HSE06 run on SrLu2F8 [C2/m] finished: calculated minimum vertical gap between the valence and conduction bands = 9.51 eV, calculated band gap with SOC = 9.34 eV, calculated lowest direct bandgap including spin-orbit interaction = 9.48 eV